At the DFT (r2SCAN) level, interstitially incorporated Pd in amorphous Si3N4 (q = 0, ensemble mean over amorphous models, lowest-energy site in each) (remark: a learned potential made the glass; the guest binds to a flaw of the glass in some cells) shows a net Bader charge of Pd of -0.15 e and a spin moment of the whole cell (N↑ − N↓) of 0.0 μB.

According to r2SCAN on r2SCAN+rVV10 geometries, a surface Pd atom (bonded to 9 Pd, and to O of the adsorbate; 0.1 Å above the adsorbate-free surface's top heavy atom) beside intact adsorbed acetic acid on bare Pd(111) (coverage 0.95 per nm²) has a Q_Bader of Pd (ground state) of 0.14 e and a final-state partial charge on Pd from Bader analysis, including the charge of the core hole of 0.28 e.